Simulation summary

[r2SCAN meta-GGA] alpha-aluminum oxide, nickel interstitial (Ni_i), in the q = 0 charge state (remark: such values missed their lab check, which had only other elements): initial-state Al 2p binding-energy shift from the perfect crystal (one atom 3.2 Å from the defect's centre) = 0.00 eV, initial-state Al 2p binding-energy shift from the perfect crystal (one atom 4.8 Å from the defect's centre) = 0.14 eV
[r2SCAN meta-GGA] wurtzite AlN in P63mc, C on N's site next to a vacancy of N, charge 0 (remark: such values missed their lab check, which had only other elements): initial-state Al 2p binding-energy shift from the perfect crystal (one atom 1.2 Å from the defect's centre) = -0.12 eV, initial-state Al 2p binding-energy shift from the perfect crystal (one atom 2.0 Å from the defect's centre) = 0.74 eV, initial-state Al 2p binding-energy shift from the perfect crystal (mean over 2 atoms 2.5 Å from the defect's centre) = -0.65 eV, initial-state Al 2p binding-energy shift from the perfect crystal (mean over 2 atoms 3.0 Å from the defect's centre) = 0.65 eV, initial-state Al 2p binding-energy shift from the perfect crystal (one atom 3.3 Å from the defect's centre) = -0.42 eV, initial-state Al 2p binding-energy shift from the perfect crystal (one atom 4.4 Å from the defect's centre) = 0.09 eV